Computed values

copper oxide CuO (space group No. 131), (101) slab, 5.1 Å slab | DFT-LDA (remark: doubtful: it includes the strain energy of another functional's geometry) | surface energy γ 0.84 J/m2
ordered NiGe<sub>0.5</sub>Si<sub>0.5</sub> (space group No. 31), (010) slab, 5.3 Å slab | DFT (PBE) | surface energy γ 1.57 J/m2
antifluorite K<sub>2</sub>Te, (111) slab, 19.0 Å slab | DFT (PBEsol) (remark: doubtful: it includes the strain energy of another functional's geometry) | surface energy γ 0.16 J/m2
TiW (space group P21/m), (001) surface, 15.4 Å film | EAM (force field) | surface energy γ 1.61 J/m2
hafnium niobium carbide HfNbC<sub>2</sub> (space group No. 123), (110) slab, 4.5 Å slab | DFT (PBEsol) | surface energy γ 1.95 J/m2
barium cobalt arsenide BaCo<sub>2</sub>As<sub>2</sub> (space group No. 139), (101) slab, 3.7 Å slab | r2SCAN meta-GGA (remark: doubtful: it includes the strain energy of another functional's geometry) | surface energy γ 0.95 J/m2
lithium titanium oxide Li<sub>2</sub>TiO<sub>3</sub> (space group No. 15), (010) slab, 12.8 Å slab | revPBE (remark: doubtful: it includes the strain energy of another functional's geometry) | surface energy γ 1.80 J/m2
alpha-ZrSi (space group No. 62), (100) slab, 14.0 Å slab | DFT (PBEsol) (remark: doubtful: it includes the strain energy of another functional's geometry) | surface energy γ 2.64 J/m2